Calculated properties

rev-vdW-DF2 predicts that trigonal zirconium ditelluride (space group P-3m1, trigonal) has a density of states within about 0.2 eV of the Fermi energy of 0.330 states/eV per atom and a ⟨v_F⟩ of 5.207 10⁵ m/s.